Simulation summary

According to DFT-r2SCAN, Cr_{Al} in AlN3Ti4 MAX phase (25% Cr doping) (remark: doubtful: the moment doesn't fit the electron count, so bands are partly filled on this k-mesh) has a total magnetization of the cell of 3.291 μ_B and a highest spin moment of any atom of 3.204 μ_B. According to OFR2, Cu_{Al} in delafossite silver aluminum oxide (R-3m) (substitution level 1/7) has a total magnetization of the cell of 2 μ_B and a highest spin moment of any atom of 0.859 μ_B. At the vdW-DF2 level, Au_{Si} in B20 cobalt monosilicide (substitution level 1/16) (remark: doubtful: the moment doesn't fit the electron count, so bands are partly filled on this k-mesh) shows a total magnetization of the cell of 1.14 μ_B and a highest spin moment of any atom of 0.124 μ_B. According to r2SCAN+rVV10, neutral v_{Cr} in AuCr4GaS8 (F-43m) (supercell of 28 atoms) (remark: not the ground state) has a total magnetization of the cell of 18 μ_B and a highest spin moment of any atom of 2.858 μ_B. At the DFT-r2SCAN level, neutral v_{Ba} in Ba4P2S (I41/amd) (supercell of 28 atoms) shows a total magnetization of the cell of 2 μ_B. At the DFT-PBEsol level, neutral v_{Sr} in strontium orthostannate (Pbam) (supercell of 28 atoms) shows a total magnetization of the cell of 2 μ_B and a highest spin moment of any atom of 0.291 μ_B. At the r2SCAN+D3(BJ) level, H_{O} (site 1 of 2) in Al2MgO6Ti (R3) (substitution level 1/24) shows a total magnetization of the cell of 1 μ_B and a highest spin moment of any atom of 0.679 μ_B. At the PBEsol+SOC level, Co_{Zn} in zinc metasilicate ilmenite (substitution level 1/8) shows a total magnetization of the cell of 2.996 μ_B, a highest spin moment of any atom of 2.560 μ_B and a largest absolute orbital contribution to an atom's magnetic moment of 0.148 μ_B. According to rVV10, neutral v_{Te} (site 2 of 4) in RbSc5Te8 (C2/m) (supercell of 28 atoms) (remark: doubtful: the moment doesn't fit the electron count, so bands are partly filled on this k-mesh) has a total magnetization of the cell of 1.201 μ_B and a highest spin moment of any atom of 0.126 μ_B. According to DFT-PBEsol, Cr_{Pd} in B2 InPd (substitution level 1/16) (remark: doubtful) has a total magnetization of the cell of 3.137 μ_B. At the DFT-HSE06 level, Sn substituting for Pd in VPd3 (Pm-3m) (1 in 24) (remark: not the ground state; doubtful) shows a total magnetization of the cell of 15.96 μ_B. According to DFT-r2SCAN, Ni_{Li} in cation-ordered rock-salt lithium orthoniobate (substitution level 1/12) has a total magnetization of the cell of 1 μ_B and a highest spin moment of any atom of 0.985 μ_B. At the DFT-PBEsol level, neutral Ca_{i} in BaCaS3Zn (Cmcm) (supercell of 36 atoms) (remark: doubtful) shows a total magnetization of the cell of 0.249 μ_B and a highest spin moment of any atom of 0.017 μ_B. At the MS-PBEl level, V substituting for Ti (3-fold site) in Ti2CoAl (Cm) (1 in 18) (remark: doubtful) shows a total magnetization of the cell of 5.871 μ_B and a highest spin moment of any atom of 0.868 μ_B. At the DFT (LDA) level, S substituting for F in Na2TiF6 (P-31m) (1 in 18) shows a total magnetization of the cell of 1 μ_B and a highest spin moment of any atom of 0.462 μ_B. At the DFT-r2SCAN level, In_{Se} in calcium selenite (P21/c) (substitution level 1/8) shows a total magnetization of the cell of 1 μ_B and a highest spin moment of any atom of 0.389 μ_B. At the DFT-PBEsol level, Pt_{B} in hexagonal magnesium boron nitride (substitution level 1/6) shows a total magnetization of the cell of 1 μ_B and a highest spin moment of any atom of 0.326 μ_B. According to TASK, N substituting for Se (site 2 of 2) in Mo4SSe2Te5 (Cm) (1 in 4) (remark: doubtful) has a total magnetization of the cell of 0.129 μ_B and a highest spin moment of any atom of 0.050 μ_B. According to DFT-r2SCAN, Co2Ta (Fd-3m) (remark: doubtful) has a total magnetization of the cell of 24.25 μ_B. At the DFT-r2SCAN level, Bi_{Sn} in F5GaSn (C2/c) (substitution level 1/4) shows a total magnetization of the cell of 1 μ_B and a highest spin moment of any atom of 0.355 μ_B. At the PBEsol+D3 level, Bi_{Te} in copper indium telluride (I-42d) (substitution level 1/16) (remark: doubtful) shows a total magnetization of the cell of 0.473 μ_B and a highest spin moment of any atom of 0.124 μ_B. According to DFT-PBEsol, In_{Si} in MgNa4Se6Si2 (C2) (substitution level 1/4) has a total magnetization of the cell of 0.999 μ_B and a highest spin moment of any atom of 0.105 μ_B. According to TM, Sb_{Se} in GaPSe4 (P-42c) (substitution level 1/32) has a total magnetization of the cell of 1 μ_B and a highest spin moment of any atom of 0.144 μ_B. At the optB86b-vdW level, Si_{P} in H4IP (P4/nmm) (substitution level 1/8) (remark: doubtful: the moment doesn't fit the electron count, so bands are partly filled on this k-mesh) shows a total magnetization of the cell of 0.752 μ_B and a highest spin moment of any atom of 0.055 μ_B.